DFT results

## Ca₂SiSe₅ (Cm, no. 8)
r2SCAN results
volume: 26.7 Å³ per atom

## Al₅Cd (P1̄, no. 2)
HSE06 results
remark: doubtful: it includes the strain energy of another functional's geometry
energy of formation: 0.09 eV per atom

## Ca₃Sr₃GeO₈ (C2/m, no. 12)
PBEsol results
remark: without LO-TO splitting
top optical phonon: 530 cm⁻¹

## VAl3 (Pm-3m), at 12 GPa
HISS results
lowest optical phonon at the zone centre (negative if imaginary): 287.0 cm⁻¹

## CuPtPS₂ (Cmc2₁, no. 36)
PBEsol results
lattice constant a: 3.679 Å
lattice constant b: 15.52 Å
lattice constant c: 5.692 Å
density: 7.231 g/cm³
mean distance to the nearest neighbour: 2.214 Å

## Ga₂InSb₃ (I4̄m2, no. 119), at 2 GPa
r2SCANh results
theoretical band gap: 0.79 eV

## Zr₃TiS₅Se₃ (P3m1, no. 156)
rVV10 results
volume: 23.6 Å³ per atom

## Al₃AgBa (I4mm, no. 107)
PBEsol results
density of states within about 0.2 eV of the Fermi level: 0.465 states/eV per atom
shear modulus (Hill average): 34.66 GPa
Young's modulus (Hill average): 87.16 GPa
elastic constant C11: 106.6 GPa
elastic constant C12: 22.14 GPa
elastic constant C13: 48.50 GPa